Simulation summary

We ran DD-RSH-CAM on Nb on In's site in InAl3As4 (P-43m) (an ordered alloy) and found that its distance from the Nb atom to its nearest neighbour, As (charge -1) is 2.56 Å and its displacement of the Nb atom from the lattice site (charge -1) is 0.09 Å.